hexagonal Th2SnPo (space group #194) by r²SCAN → magnetic moment per atom 0.00 μB/atom
rhombohedral CeTaN3 (cerium tantalum nitride) (space group #161) by Boltzmann equation in PBEsol → isotropic average of κ_ph at T = 300 K from the Peierls-Boltzmann equation at the PBEsol level 5.70 W m⁻¹ K⁻¹, phonon thermal conductivity of a polycrystal with 20 nm grains at 300 K calculated with PBEsol 2.60 W m⁻¹ K⁻¹
orthorhombic GeCl2 (germanous chloride) (space group #62) by r²SCAN → hole effective mass in the heaviest direction 3.24 mₑ, separation ΔE between the top valence band and the next lower band at the hole band edge 0.14 eV, smallest splitting between the lowest and next conduction bands near the conduction band minimum 0.00 eV, closest approach in energy of the top valence band to the next lower band around the VBM 0.07 eV, average effective mass of the heavier carrier (r2SCAN) 2.29 mₑ, ⟨m*⟩(heavier carrier)/⟨m*⟩(lighter carrier) in r2SCAN 2.88
orthorhombic LiLu2Te3 (space group #71) by r²SCAN+rVV10 → calculated density 7.65 g/cm^3, energy relative to competing phases 15 meV per atom, E_coh 4.45 eV per atom, DOS at E_F 0.32 per eV per atom